DFT results

## aqueous [VO(C2H6O7P2)(H2O)3] complex, distorted octahedral, doublet, ligand bound by 2 phosphoryl O, protonated at alcohol O and phosphoryl O ×2; ligand, in any protonation state: 1-hydroxyethane-1,1-diphosphonate
B3LYP-D4/C-PCM with no outer waters results
length of the O–H bond to the most positive H atom: 0.972 Å
zero-point vibrational energy: 489.0 kJ mol⁻¹
coordination number of vanadium: 6

## aqueous [Pb(H3SiO4)(OH)(H2O)2] complex, seesaw, singlet, ligand bound by 1 O, protonated at O ×3; ligand, in any protonation state: silicate
B3LYP-D4/C-PCM with no outer waters results
length of the O–H bond to the most positive H atom: 0.971 Å
zero-point vibrational energy: 280.3 kJ mol⁻¹
coordination number of lead: 4

## aqueous [Hf(C4H2O4)(OH)2(H2O)5] complex, dodecahedral, singlet, ligand bound by 1 carboxyl O; ligand, in any protonation state: maleate
B3LYP-D4/C-PCM with no outer waters results
length of the O–H bond to the most positive H atom: 0.973 Å
zero-point vibrational energy: 558.5 kJ mol⁻¹
coordination number of hafnium: 8

## [Pt(NH2OH)(OH)(H2O)2]⁺(aq), square planar, singlet, ligand bound by 1 amine N, protonated at O on N; ligand, in any protonation state: hydroxylamine
B3LYP-D4/C-PCM with no outer waters results
length of the O–H bond to the most positive H atom: 0.974 Å
zero-point vibrational energy: 285.4 kJ mol⁻¹
coordination number of platinum: 4

## [Ti(C2H5O7P2)(OH)(H2O)3]⁻ in aqueous solution, octahedral, doublet, ligand bound by 2 phosphoryl O, protonated at alcohol O and phosphoryl O; ligand, in any protonation state: 1-hydroxyethane-1,1-diphosphonate
B3LYP-D4/C-PCM with no outer waters results
length of the O–H bond to the most positive H atom: 0.971 Å
zero-point vibrational energy: 484.0 kJ mol⁻¹
coordination number of titanium: 6

## aqueous [WO(C2H4NO2)(OH)2(H2O)] complex, distorted octahedral, doublet, ligand bound by 1 amine N and 1 carboxyl O; ligand, in any protonation state: glycinate
B3LYP-D4/C-PCM with no outer waters results
length of the O–H bond to the most positive H atom: 0.973 Å
zero-point vibrational energy: 327.8 kJ mol⁻¹
coordination number of tungsten: 6

## aqueous [Co(C5H7O2)(H2O)4]²⁺, octahedral, singlet, ligand bound by 2 carbonyl O; ligand, in any protonation state: acetylacetonate
B3LYP-D4/C-PCM with no outer waters results
length of the O–H bond to the most positive H atom: 0.975 Å
zero-point vibrational energy: 570.2 kJ mol⁻¹
coordination number of cobalt: 6

## aqueous [Ru(C2H3N3)2(OH)(H2O)3]²⁺, octahedral, doublet, ligand bound by 2 ring N, protonated at ring N ×2; ligand, in any protonation state: 1,2,4-triazole
B3LYP-D4/C-PCM with no outer waters results
length of the O–H bond to the most positive H atom: 0.973 Å
zero-point vibrational energy: 565.5 kJ mol⁻¹
coordination number of ruthenium: 6

## Sb(O2)(OH)5²⁻ (aq), octahedral, singlet, ligand bound by 1 O; ligand, in any protonation state: peroxide
B3LYP-D4/C-PCM with no outer waters results
length of the O–H bond to the most positive H atom: 0.971 Å
zero-point vibrational energy: 183.6 kJ mol⁻¹
coordination number of antimony: 6

## aqueous [TaO(C6H5O3)(OH)3]⁻, distorted octahedral, singlet, ligand bound by 1 carbonyl O and 1 phenolic O; ligand, in any protonation state: maltolate
B3LYP-D4/C-PCM with no outer waters results
length of the O–H bond to the most positive H atom: 0.968 Å
zero-point vibrational energy: 374.3 kJ mol⁻¹
coordination number of tantalum: 6

## aqueous [Hf(C7H4O3)(H2O)6]²⁺ ion, square antiprismatic, singlet, ligand bound by 1 carboxyl O and 1 phenolic O; ligand, in any protonation state: salicylate
B3LYP-D4/C-PCM with no outer waters results
length of the O–H bond to the most positive H atom: 0.972 Å
zero-point vibrational energy: 648.8 kJ mol⁻¹
coordination number of hafnium: 8

## [Co(CH2N5)(CH3N5)(OH)(H2O)3]⁺(aq), octahedral, singlet, ligand bound by 2 ring N, protonated at ring N; ligand, in any protonation state: 5-aminotetrazolate
B3LYP-D4/C-PCM with no outer waters results
length of the O–H bond to the most positive H atom: 0.973 Å
zero-point vibrational energy: 558.1 kJ mol⁻¹
coordination number of cobalt: 6

## [La(NO3)(OH)(H2O)6]⁺(aq), distorted dodecahedral, singlet, ligand bound by 1 O; ligand, in any protonation state: nitrate
B3LYP-D4/C-PCM with no outer waters results
length of the O–H bond to the most positive H atom: 0.971 Å
zero-point vibrational energy: 444.6 kJ mol⁻¹
coordination number of lanthanum: 8

## [Cd(C2HO4)(H2O)5]⁺(aq), octahedral, singlet, ligand bound by 1 carboxyl O, protonated at carboxyl O; ligand, in any protonation state: oxalate
B3LYP-D4/C-PCM with no outer waters results
length of the O–H bond to the most positive H atom: 0.971 Å
zero-point vibrational energy: 414.9 kJ mol⁻¹
coordination number of cadmium: 6

## aqueous [Sr(C2H3O2)(OH)(H2O)6] complex, distorted capped square antiprismatic, singlet, ligand bound by 2 carboxyl O; ligand, in any protonation state: acetate
B3LYP-D4/C-PCM with no outer waters results
length of the O–H bond to the most positive H atom: 0.970 Å
zero-point vibrational energy: 539.6 kJ mol⁻¹
coordination number of strontium: 9

## [Pt(C2H8N2)(OH)(H2O)]⁺(aq), square planar, singlet, ligand bound by 2 amine N; ligand, in any protonation state: ethylenediamine
B3LYP-D4/C-PCM with no outer waters results
length of the O–H bond to the most positive H atom: 0.974 Å
zero-point vibrational energy: 408.6 kJ mol⁻¹
coordination number of platinum: 4